DFT results

Formula, Space group, Theory, Result
Ag₂AuV₃S₆, "P-62m, hexagonal", DFT-r2SCAN, magnitude of the V spin magnetic moment with spin-orbit coupling 0.75 μ_B
BaPt₂Sb₂, "P2₁/m, monoclinic", DFT-r2SCAN, imaginary dielectric function ε_2 (interband only) at 3 eV 9.1; imaginary dielectric function ε_2 (interband only) at 5 eV 8.2
Ti₄MoCo, "Cmmm, orthorhombic", DFT-r2SCAN, E_form -0.12 eV atom⁻¹
YPdGe3, P2/m, DFT-r2SCAN, ⟨q_Bader⟩(Y) 1.73 e; ⟨q_Bader⟩(Pd) -0.92 e; ⟨q_Bader⟩(Ge) -0.27 e
CsNBr, P-3m1, r²SCAN+rVV10, valence-band hole effective mass within the ab plane 9.8 m_0; hole effective mass along the c axis 1.3 m_0
RbCa₂PuCl₈, "P2/m, monoclinic", r²SCAN+rVV10, volume 30.2 Å^3/atom
Nb₅Ga₂Sn, "Fmmm, orthorhombic", DFT-r2SCAN, reflectance (λ = 450 nm) 53 %; reflectance (λ = 550 nm) 53 %; reflectance (λ = 633 nm) 54 %; reflectance (λ = 650 nm) 54 %
Nb₄VW₃, "Pmmn, orthorhombic", DFT-r2SCAN, net magnetization 0.00 μ_B/atom
La₄N₂Se₃, "C2/c, monoclinic", r²SCAN+rVV10, compression modulus 68 GPa
Zn3In2O6, P1, DFT-r2SCAN, conduction-band effective mass at 3° from the normal to the (001) plane 0.22 m_0; effective mass of electrons in the plane perpendicular to that direction 0.20 m_0
La4Ga3Ge, Pmm2, DFT-r2SCAN, elastic modulus c11 98.0 GPa; elastic modulus c12 30.1 GPa; elastic modulus c13 26.5 GPa; elastic modulus c22 95.8 GPa; elastic modulus c23 37.0 GPa; elastic modulus c33 95.1 GPa
CaMg₅Zn₂, "Immm, orthorhombic", DFT-r2SCAN, E_form -0.11 eV atom⁻¹